We ran DFT (r2SCAN) on BaSr3Zr4O12 (space group Pm, No. 6) and found that its powder d_eff is 0.29 pm/V, its largest second-harmonic generation d coefficient for all-parallel polarisations is 0.52 pm/V and its Miller's rule coefficient Δ is 0.008 pm/V.
We ran DFT (r2SCAN) on ScInSe3 (space group Cmc21, No. 36) and found that its powder d_eff is 12.7 pm/V, its largest second-harmonic generation d coefficient for all-parallel polarisations is 20.7 pm/V and its Miller's rule coefficient Δ is 0.035 pm/V.
We ran DFT (r2SCAN) on γ-triphosphorus pentanitride (space group Imm2, No. 44) and found that its powder d_eff is 3.62 pm/V, its largest second-harmonic generation d coefficient for all-parallel polarisations is 6.02 pm/V and its Miller's rule coefficient Δ is 0.064 pm/V.
We ran DFT (r2SCAN) on HgAsP (space group P3m1, No. 156) and found that its powder d_eff is 43.8 pm/V, its largest second-harmonic generation d coefficient for all-parallel polarisations is 68.1 pm/V and its Miller's rule coefficient Δ is 0.022 pm/V.